At the transition-state theory on r²SCAN+rVV10 (no better than guessing on published processes) level, the initial uptake of (diisopropylamino)silane after the inhibitor (dimethylamino)trimethylsilane (100 Pa; a layer with a one-molecule gap in each cell wherever it stays) on bare Ru(0001) versus amorphous Si3N4 with 4.3 NH2 and 4.3 NH per nm² (precursor at 10 Pa) (remark: this method missed its lab check on sticking probabilities; first steps on ideal surfaces, not a film's selectivity; one patch of a glass that a learned potential made; the slab has a lower form; this approach missed its lab check on selectivity; uptake on Ru(0001) may be too high; uptake on Si3N4 may be too low) shows a log10 of the uptake rate ratio of Ru(0001) to Si$_{3}$N$_{4}$ at 150 °C of 12.6, a log10 of the uptake rate ratio of Ru(0001) to Si$_{3}$N$_{4}$ at 250 °C of 11.4 and a log10 of the uptake rate ratio of Ru(0001) to Si$_{3}$N$_{4}$ at 350 °C of 10.6.